Task: estimate the r2SCAN result for tetragonal lead(II) titanate(001) surface [P4mm].
Answer: specific surface energy 0.68 J/m2

Q: What does r2SCAN give for Ba<sub>8</sub>Sr<sub>7</sub>Bi<sub>8</sub>PdIn<sub>8</sub>O<sub>48</sub>(10-1) surface [P1]?
A: The specific surface energy is 1.03 J/m2.

Task: estimate the PBEsol result for Ti<sub>2</sub>InN MAX phase(10-10) surface.
Answer: specific surface energy 1.64 J/m2

Task: estimate the r2SCAN result for Gd<sub>3</sub>LuTa<sub>12</sub>O<sub>36</sub>(010) surface [Cm].
Answer: specific surface energy 1.21 J/m2

Task: estimate the r2SCAN result for Co<sub>7</sub>Ge<sub>8</sub>NbTe<sub>8</sub>(010) surface [P1] (spin-unpolarized) (remark: may be polar).
Answer: specific surface energy 0.73 J/m2

Q: What does r2SCAN give for Mg<sub>4</sub>Ti<sub>5</sub>MoO<sub>16</sub>(01-1) surface [P1] (remark: may be polar)?
A: The specific surface energy is 1.22 J/m2.

Q: What does r2SCAN give for BaTb<sub>2</sub>PdO<sub>5</sub>(110) surface [P4/mbm]?
A: The specific surface energy is 1.53 J/m2.

Task: estimate the r2SCAN result for SrIr<sub>2</sub>B<sub>2</sub>(111) surface [Fddd].
Answer: specific surface energy 1.30 J/m2

Task: estimate the r2SCAN result for TaRhGa(10-11) surface [P-62m].
Answer: specific surface energy 2.03 J/m2

Q: What does r2SCAN give for the (121) surface of Mg4Hg [I4/m]?
A: The specific surface energy is 0.55 J/m2.

Task: estimate the r2SCAN result for Ca<sub>3</sub>PdN(001) surface [Pnma].
Answer: specific surface energy 0.78 J/m2

Q: What does r2SCAN give for G-phase Ti<sub>6</sub>Co<sub>7</sub>Al<sub>16</sub>(210) surface?
A: The specific surface energy is 2.16 J/m2.

Task: estimate the r2SCAN result for CoIr<sub>2</sub>(001) surface [Immm].
Answer: specific surface energy 2.69 J/m2

Task: estimate the r2SCAN result for LiPdCd<sub>3</sub>(130) surface [Cmcm].
Answer: specific surface energy 0.88 J/m2

Q: What does r2SCAN give for HfZr<sub>4</sub>N(10-1) surface [C2/c]?
A: The specific surface energy is 2.14 J/m2.

Q: What does r²SCAN+D4 give for Ge<sub>3</sub>AsTe<sub>6</sub>(001) surface [P2<sub>1</sub>/m]?
A: The specific surface energy is 0.20 J/m2.

Q: What does r²SCAN+rVV10 give for the (24-1) surface of CsSbI4 [C2/c]?
A: The specific surface energy is 0.16 J/m2.

Task: estimate the r²SCAN+rVV10 result for Ga<sub>3</sub>SiCN<sub>3</sub>(010) surface [Pm].
Answer: specific surface energy 2.45 J/m2

Task: estimate the r2SCAN result for MgHfAu<sub>4</sub>(101) surface [C2/m].
Answer: specific surface energy 1.45 J/m2

Q: What does r²SCAN+rVV10 give for YPt<sub>2</sub>Ge(110) surface [Pnma]?
A: The specific surface energy is 1.55 J/m2.

Task: estimate the r²SCAN+U result for Mg<sub>2</sub>MnNb<sub>2</sub>O<sub>8</sub>(010) surface [C2/c].
Answer: specific surface energy 1.07 J/m2

Q: What does r²SCAN+rVV10 give for the (21-32) surface of CaAl5 [P6/mmm]?
A: The specific surface energy is 1.00 J/m2.

Q: What does r2SCAN give for AgCu<sub>7</sub>In<sub>8</sub>Te<sub>16</sub>(112) surface [I-4]?
A: The specific surface energy is 0.39 J/m2.

Task: estimate the r2SCAN result for Ti<sub>3</sub>Si(121) surface [P4<sub>2</sub>/n].
Answer: specific surface energy 2.21 J/m2

Task: estimate the r2SCAN result for Co<sub>5</sub>SiB<sub>2</sub>(110) surface [I4/mcm].
Answer: specific surface energy 2.48 J/m2

Q: What does r2SCAN give for CaSb<sub>2</sub>S<sub>2</sub>F<sub>4</sub>(116) surface [I4/mmm]?
A: The specific surface energy is 0.25 J/m2.

Task: estimate the r2SCAN result for Y<sub>2</sub>PdZn<sub>16</sub>(10-11) surface [R3m].
Answer: specific surface energy 1.26 J/m2

Task: estimate the r²SCAN+rVV10 result for the (10-13) surface of CaSb4Te7 [P-3m1].
Answer: specific surface energy 0.43 J/m2

Task: estimate the RPBE result for the (211) surface of Pd3Ge [I4/mcm].
Answer: specific surface energy 1.06 J/m2

Task: estimate the r2SCAN result for the (011) surface of CoNi3Si4 [Pm] (no spin).
Answer: specific surface energy 1.84 J/m2

Task: estimate the r²SCAN+rVV10 result for CaRh<sub>2</sub>O<sub>4</sub>(100) surface [Pnma].
Answer: specific surface energy 1.73 J/m2

Q: What does r²SCAN+rVV10 give for a (01-12) slab of niobium hemicarbide (Nb<sub>2</sub>C) [P-3m1]?
A: The specific surface energy is 3.00 J/m2.